Calculated properties

- LaScGeO₅ [#15]: DFT (r2SCAN) electron band mass 0.58 m₀
- YBiO₃ [#161]: DFT (r2SCAN) electron band mass 0.84 m₀
- FeTiWO₆ [#102]: r2SCAN+U electron band mass 2.00 m₀
- LiCa₂CuH₆ [#225]: DFT (r2SCAN) electron band mass 0.64 m₀
- Rb3Mo2Br9 [P63/mmc]: r2SCAN+U+rVV10 electron band mass 2.20 m₀
- K₂Cu₂(SO₄)₃ [#19]: DFT (r2SCAN) electron band mass 37.00 m₀
- Cr₂SeSBr₂ [#25]: r2SCAN+rVV10 electron band mass 0.59 m₀
- Ba₂Y₂Zn₈O₁₃ [#8]: DFT (r2SCAN) electron band mass 0.44 m₀
- LiCaInN₂ [#14]: DFT (r2SCAN) electron band mass 0.23 m₀
- Ba₂P₇I [#11]: r2SCAN+rVV10 electron band mass 0.93 m₀
- CdTaSbO₆ [#163]: DFT (r2SCAN) electron band mass 0.47 m₀
- HgZnTe2 [Pmc21]: r2SCAN+rVV10 electron band mass 0.06 m₀
- ThCmO₄ [#141]: DFT (r2SCAN) electron band mass 8.00 m₀
- NaInNpS4 [Imma]: r2SCAN+rVV10 electron band mass 9.00 m₀
- SrYON [#57]: DFT (r2SCAN) electron band mass 0.44 m₀
- C₆H₅O₃PSn [#9]: r2SCAN+rVV10 electron band mass 2.50 m₀
- C₉H₁₇B₁₀NO [#2]: r2SCAN+rVV10 electron band mass 8.80 m₀
- C₅H₄O₃ [#19]: r2SCAN+rVV10 electron band mass 4.70 m₀
- Rb₃ScO₃ [#12]: DFT (r2SCAN) electron band mass 0.51 m₀
- NaOs(PO4)2 [C2/m]: DFT (r2SCAN) electron band mass 11.00 m₀
- C₁₄H₃₈N₈NiO₁₂ [#2]: r2SCAN+rVV10 electron band mass 14.00 m₀
- CsAs₃O₈ [#15]: DFT (r2SCAN) electron band mass 0.52 m₀
- Ac₂CdMnO₆ [#12]: r2SCAN+U electron band mass 1.00 m₀
- Zr3SeCl7 [P3m1]: r2SCAN+rVV10 electron band mass 8.70 m₀